Calculated properties

Mn at the Σ3 (111)[1-10] symmetric tilt grain boundary in fcc Cu, one solute atom per 0.66 nm² by PBEsol (remark: the same calculation in r2SCAN missed its lab check) => impurity segregation energy from substitutional solution in bulk copper, energetically most favourable site (negative if bound) 0.02 eV
F at the Cu(111)/Ru(0001) coincidence interface, one solute atom per 0.72 nm², with Ru strained -2.7% and -2.7% to fit a 13:12 surface-cell match at 16.1° rotation by r2SCAN (remark: not checked against measurements; an idealized interface, with no sites tried inside the Ru) => impurity segregation energy from substitutional solution in bulk copper, energetically most favourable site (negative if bound) -0.54 eV